{"formula": "Cl* on F-precovered, Si-terminated tetragonal WSi2(112) (14.5 F/nm²)", "case": "1.24 nm² cell", "xc": "rev-vdW-DF2", "remark": "the surface itself rearranges; the layer rearranges into a lower form than its reference; the layer has a lower arrangement that the search missed; may include a further rebuilding of the surface", "closest Cl(ads)–Si(surf) contact [Å]": 2.09}